{"formula": "triclinic ordered GeSe0.25S0.75", "sg": "P-1", "case": "B_Ge, ordered alloy, 2i site coordinated by 2 S and 1 Se, mean distance 2.47 Å", "xc": "DD-RSH-CAM", "nearest-neighbour distance d_NN of B (neighbour: S), charge +1 [Å]": 1.80, "magnitude of the B displacement from its lattice site for defect charge +1 [Å]": 1.14, "nearest-neighbour distance d_NN of B (neighbour: S), charge -1 [Å]": 1.88, "magnitude of the B displacement from its lattice site for defect charge -1 [Å]": 1.57}